Simulation summary

According to DFT-r2SCAN, orthorhombic bismuth metasilicate (Cmc2_1) (remark: without LO-TO splitting) has a top zone-centre optical mode of 1031 cm^-1.

According to DFT-r2SCAN, monoclinic La2O4 (C2/m) (remark: without LO-TO splitting) has a top zone-centre optical mode of 870 cm^-1.

At the r²SCAN+U level, monoclinic TiNaCs2F6 (C2/m) (remark: has imaginary modes; without LO-TO splitting) shows a top zone-centre optical mode of 538 cm^-1.

According to DFT-r2SCAN, Sc5Sb4S (I4/mmm) (remark: without LO-TO splitting) has a top zone-centre optical mode of 301 cm^-1.

At the DFT-r2SCAN level, orthorhombic Sc4O4S3 (Amm2) (remark: without LO-TO splitting) shows a top zone-centre optical mode of 600 cm^-1.

According to PBEsol+U, orthorhombic copper metasilicate (Pmma) (remark: without LO-TO splitting) has a top zone-centre optical mode of 1062 cm^-1.

According to DFT-r2SCAN, monoclinic lanthanum oxyorthosilicate (C2/c) (remark: without LO-TO splitting) has a top zone-centre optical mode of 959 cm^-1.

At the DFT-r2SCAN level, rhombohedral RuCa3NaO6 (R-3c) (remark: without LO-TO splitting) shows a top zone-centre optical mode of 684 cm^-1.

At the DFT-r2SCAN level, LiTa3O8 (P21/c) (remark: without LO-TO splitting) shows a top zone-centre optical mode of 925 cm^-1.

At the DFT-r2SCAN level, Fe2NiSi (F-43m) (remark: without LO-TO splitting) shows a top zone-centre optical mode of 326 cm^-1.

At the r²SCAN+U level, tetragonal CrMnAsO6 (P4_2nm) (remark: without LO-TO splitting) shows a top zone-centre optical mode of 823 cm^-1.

At the DFT-r2SCAN level, rhombohedral Cr2GeVSe6 (R3) (remark: has imaginary modes; without LO-TO splitting) shows a top zone-centre optical mode of 256 cm^-1.

At the DFT-r2SCAN level, monoclinic BaSi2TeO8 (C2/m) (remark: has imaginary modes; without LO-TO splitting) shows a top zone-centre optical mode of 1123 cm^-1.

According to r²SCAN+rVV10, α-beryllium chloride (remark: without LO-TO splitting) has a top zone-centre optical mode of 694 cm^-1.

According to r²SCAN+U, orthorhombic SrV2O10P2 (Fdd2) (remark: without LO-TO splitting) has a top zone-centre optical mode of 1127 cm^-1.

According to r²SCAN+rVV10, tetragonal BaSe2S (P-42_1m) (remark: without LO-TO splitting) has a top zone-centre optical mode of 364 cm^-1.

According to DFT-r2SCAN, cubic copper(I) hexafluorophosphate (Fm-3m) (remark: has imaginary modes; without LO-TO splitting) has a top zone-centre optical mode of 776 cm^-1.

At the DFT-r2SCAN level, orthorhombic In2La (Imma) (remark: without LO-TO splitting) shows a top zone-centre optical mode of 155 cm^-1.

At the DFT-r2SCAN level, ScAsO4 (Cmcm) (remark: without LO-TO splitting) shows a top zone-centre optical mode of 922 cm^-1.

At the r²SCAN+U level, monoclinic MoFeLaCaO6 (Pc) (remark: without LO-TO splitting) shows a top zone-centre optical mode of 710 cm^-1.

According to DFT-r2SCAN, cubic PtTmSb (F-43m) (remark: without LO-TO splitting) has a top zone-centre optical mode of 150 cm^-1.

At the DFT-r2SCAN level, double perovskite NbLuBa2O6 (remark: has imaginary modes; without LO-TO splitting) shows a top zone-centre optical mode of 805 cm^-1.

According to r²SCAN+U, monoclinic Sn3Mn2O8 (C2/m) (remark: without LO-TO splitting) has a top zone-centre optical mode of 656 cm^-1.

At the DFT-r2SCAN level, Rb2Co3S4 (Ibam) (remark: without LO-TO splitting) shows a top zone-centre optical mode of 339 cm^-1.